DFT results

When Ga2NSb (P3m1) (at 15 GPa) is calculated with DFT (r2SCAN), the lowest q = 0 optical phonon frequency ν$_{opt}$ (minus sign if imaginary) is 39.88 1/cm.
We ran vdW-DF2 on Ba$_{3}$CaSn$_{2}$O$_{9}$ (P-3m1, No. 164) (-2% biaxial strain in the (10-10) plane) and found that its average volume per atom is 16.1 Å3/atom.
When Fe$_{4}$P$_{5}$O$_{13}$ (P-1, No. 2) is calculated with DFT-PBEsol (remark: not the ground state; doubtful: the cells may be in different spin or electronic states, so their differences needn't come from the stated change), the largest atomic spin magnetic moment is 3.704 Bohr magnetons.
We ran evGW@r²SCAN on NaCl3 (R-3m) and found that its calculated bandgap energy is 6.33 eV.